DFT results

formula; space group; case; method; maximum spin magnetic moment on a single atom [μB]
RbKAgP; P21/m; neutral missing phosphorus atom (VP), 32 atoms per supercell; DD-RSH-CAM; 0.024
Mn3Al4; I4/mmm; Re substituting for Mn (8-fold site), 1 in 15; r2SCAN; 3.494